First-principles data

r2SCAN with HSE06 band edges run on Zr5Si3 on Si(001), with segregated Be (remark: this method failed its lab check) finished: electron injection barrier = 0.35 eV, hole injection barrier = 0.77 eV
r2SCAN with HSE06 band edges run on InGaP₂(110) contacted by Sc₂Pt (remark: this method failed its lab check) finished: electron injection barrier = 0.76 eV, hole injection barrier = 0.98 eV
r2SCAN with HSE06 band edges run on AlGaN₂(0001) contacted by TaGe₂ (remark: this method failed its lab check) finished: electron injection barrier = 1.97 eV, hole injection barrier = 2.21 eV
r2SCAN with HSE06 band edges run on GaN(0001̄) contacted by NbAu₂ (remark: this method failed its lab check) finished: electron injection barrier = 1.33 eV, hole injection barrier = 1.82 eV
r2SCAN+rVV10 with HSE06 band edges run on rhombohedral SmSI(0001) with a cubic CoSi(111) overlayer (remark: this method failed a lab check: a barrier's change between two metals on one substrate; 4f levels left out) finished: electron injection barrier = 0.45 eV, hole injection barrier = 2.73 eV
r2SCAN+rVV10 with HSE06 band edges run on P63/mmc Dy(10-10) on P4/nmm Ba2OTe(001) (remark: this method failed a lab check: a barrier's change between two metals on one substrate; 4f levels left out) finished: electron injection barrier = -0.17 eV, hole injection barrier = 2.58 eV
r2SCAN+rVV10 with HSE06 band edges run on tetragonal Sr₄P₂O(001) with an anti-ThCr2Si2-type Gd₂BiO₂(001) overlayer (remark: this method failed a lab check: a barrier's change between two metals on one substrate; 4f levels left out) finished: electron injection barrier = 1.23 eV, hole injection barrier = 0.68 eV
r2SCAN+rVV10 with HSE06 band edges run on monolayer Sb2Te3 on VSe2 (remark: this method failed a lab check: a barrier's change between two contacts, against spectra) finished: electron injection barrier = 0.424 eV, hole injection barrier = 0.31 eV
r2SCAN with HSE06 band edges run on CoPt on β-Ga2O3(100) (remark: this method failed its lab check) finished: electron injection barrier = 1.14 eV, hole injection barrier = 3.04 eV
r2SCAN+rVV10 with HSE06 band edges run on Ag(110)/1L GaS junction (remark: this method failed a lab check: a barrier's change between two contacts, against spectra) finished: electron injection barrier = 0.395 eV, hole injection barrier = 2.88 eV
r2SCAN with HSE06 band edges run on Si(111) contacted by Ti₅Si₃, with segregated La (remark: this method failed its lab check) finished: electron injection barrier = 0.42 eV, hole injection barrier = 0.70 eV
r2SCAN+rVV10 with HSE06 band edges run on Pb(111)/1L GaS junction (remark: this method failed a lab check: a barrier's change between two contacts, against spectra) finished: electron injection barrier = 0.492 eV, hole injection barrier = 2.782 eV